Simulation summary

La2BiO2 (space group I4/mmm), Nb substituting for La, 1 in 10 by DFT-r2SCAN => density of states N(E) averaged over approximately E_F ± 0.4 eV 0.284 states/eV per atom
hexagonal C7Nb2W5 (space group P-6m2), N_C defect (site 2 of 4), 3.57% N by DFT-r2SCAN => density of states N(E) averaged over approximately E_F ± 0.4 eV 0.304 states/eV per atom
tetragonal Ag4AlCa2Zn3 (space group P-4m2), V_Ag^{0} defect (site 2 of 3), 30-atom cell by DFT-PBEsol (remark: doubtful: it relaxed to a cell whose proportions differ from the given one's by over 8%) => density of states N(E) averaged over approximately E_F ± 0.4 eV 0.424 states/eV per atom
tetragonal AuPd5Sr8 (space group I-4), Au_i^{0} defect, 28-atom cell by DFT-PBEsol => density of states N(E) averaged over approximately E_F ± 0.4 eV 0.455 states/eV per atom
Sr2Rh5Zn5 (space group Pmmm), neutral B interstitial, 24-atom cell by DFT-r2SCAN => density of states N(E) averaged over approximately E_F ± 0.4 eV 0.492 states/eV per atom
hexagonal GeIrTi (space group P6_3/mmc), Ta_Ti defect, 1 in 12 by SG4 => density of states N(E) averaged over approximately E_F ± 0.4 eV 0.628 states/eV per atom
tetragonal As2Mg4P2Pb (space group P4/mmm), Si_As defect (4-fold site), 1 in 8 by DFT-r2SCAN => density of states N(E) averaged over approximately E_F ± 0.4 eV 0.429 states/eV per atom
monoclinic LaN3TaZr (space group P2_1/m) by TM => density of states N(E) averaged over approximately E_F ± 0.4 eV 0.321 states/eV per atom
monoclinic PdPt3S8 (space group C2/m) by DFT-r2SCAN => density of states N(E) averaged over approximately E_F ± 0.4 eV 0.561 states/eV per atom
tetragonal MoN8Sc7 (space group P4/mmm), far pair by DFT-HSE06 => density of states N(E) averaged over approximately E_F ± 0.4 eV 0.152 states/eV per atom
tetragonal La2Sb2Y (space group P4/mbm), Si_Sb defect, 1 in 16 by SG4 => density of states N(E) averaged over approximately E_F ± 0.4 eV 0.896 states/eV per atom
cubic Ag3Te (space group Pm-3m) by DFT-PBEsol (remark: doubtful) => density of states N(E) averaged over approximately E_F ± 0.4 eV 0.216 states/eV per atom
Mg3Y3PtPd2 (space group P31m) by DFT-PBEsol => density of states N(E) averaged over approximately E_F ± 0.4 eV 0.724 states/eV per atom
monoclinic tungsten monoboride (space group C2/c), Br_B defect, 1 in 14 by N12 => density of states N(E) averaged over approximately E_F ± 0.4 eV 0.395 states/eV per atom
tetragonal Hf2Pd9Sn (space group P4/mmm), Au_Pd defect (site 1 of 4), 1 in 18 by AM05 => density of states N(E) averaged over approximately E_F ± 0.4 eV 0.252 states/eV per atom
tetragonal Ga3PdSc4 (space group P4/mmm) by HSE03 => density of states N(E) averaged over approximately E_F ± 0.4 eV 0.412 states/eV per atom
trigonal C4Ge7Si (space group P3m1), Si_Ge^{0} defect (site 3 of 7), 36-atom cell by DFT-PBEsol => density of states N(E) averaged over approximately E_F ± 0.4 eV 0.237 states/eV per atom
monoclinic MoPdSe6Zr (space group Cm), V_Se^{0} defect (site 1 of 6), 27-atom cell by OFR2 => density of states N(E) averaged over approximately E_F ± 0.4 eV 0.311 states/eV per atom
AuAl (space group Cmcm), Ga substituting for Al, 1 in 12 by r2SCAN+SOC => density of states N(E) averaged over approximately E_F ± 0.4 eV 0.246 states/eV per atom
rhombohedral AgBa2Sr (space group R3m), H_i^{0} defect, 28-atom cell by DFT-PBEsol => density of states N(E) averaged over approximately E_F ± 0.4 eV 1.158 states/eV per atom
tetragonal GeNi3Se4 (space group I-42m), Se_i^{0} defect, 32-atom cell by HSE12s (remark: doubtful: the cells may differ in a second way, such as a distortion that only some of them made, so their differences needn't come from the stated change) => density of states N(E) averaged over approximately E_F ± 0.4 eV 0.251 states/eV per atom
orthorhombic Co3Ni5 (space group Cmmm) by DFT-PBEsol => density of states N(E) averaged over approximately E_F ± 0.4 eV 1.232 states/eV per atom, spin polarization around the Fermi energy -70.24 %, largest on-site spin moment 1.717 Bohr magnetons
tetragonal Ag4Se5Te (space group I4/m), Cl_Se defect (next to 5 Ag and 1 Te), 1 in 15 by mBEEF => density of states N(E) averaged over approximately E_F ± 0.4 eV 0.437 states/eV per atom
A-site-ordered perovskite CaO12Pd3V4, Ga_V defect, 1 in 8 by SCAN+rVV10 => density of states N(E) averaged over approximately E_F ± 0.4 eV 0.407 states/eV per atom, spin polarization around the Fermi energy 65.46 %, cell spin magnetic moment 6 Bohr magnetons, largest on-site spin moment 1.027 Bohr magnetons